Calculated properties

| formula | symmetry | system | theory | remark | result |
|---|---|---|---|---|---|
| monoclinic HfO2 | P21/c | Mg on Hf's site next to a vacancy of O, charge -2, on the O site with 4 Hf at 2.14 to 2.25 Å | r2SCAN meta-GGA | the vacancy's electrons may be shared out unevenly | Bader partial charge q on one hafnium atom lying 3.0 Å from the defect center 2.27 e; average Bader charge of 3 O atoms 3.1 Å from the defect center -1.33 e; Bader partial charge q on one hafnium atom lying 3.3 Å from the defect center 2.63 e; average Bader charge of 2 O atoms 3.4 Å from the defect center -1.37 e; Bader partial charge q on one oxygen atom lying 4.2 Å from the defect center -1.30 e |
| α-cristobalite SiO2(101) with 4.9 single silanols per nm² | - | Hf atom (in C12H34HfN4; bonded to 4 N, and to O of the surface) of reacted Hf(NEtMe)4 (turned into C12H34HfN4 (with H2 from the slab, on O)), coverage 0.61 per nm² | r2SCAN on r2SCAN+rVV10 geometries | other products may be lower | Bader charge on Hf in the ground state 2.42 e; q_Bader(Hf) with the core hole (hole charge included) 2.45 e; increase in the adsorbate's Bader electron population with the core hole (an overestimate of the charge transfer) 0.20 |